Simulation summary

reduced-density amorphous InGaZnO$_4$ (ρ = 5.53 g cm⁻³), O atom (neighbours Zn at 1.87 Å (which has 4 O), Zn at 1.99 Å (5 O), In at 2.02 Å (5 O); 3.66 Å from the defect) at an O vacancy holding one H (charge -1; as H on metal; the missing O was bonded to 1 Ga and 2 Zn; nearest metals Zn at 1.8 Å, Zn at 2.5 Å, Ga at 2.7 Å, Zn at 3.4 Å and Ga at 3.8 Å) by LAK ΔSCF on r2SCAN geometries (remark: not checked against measurements; a learned potential made the glass; metals trap two of the electrons, and in HSE06 such forms are almost never as stable as charge +1; without the cell's charged background, about 0.2 eV higher per unit of positive charge) -> core-level O 1s binding-energy shift (relative to its element's mean in the defect-free film) -1.05 eV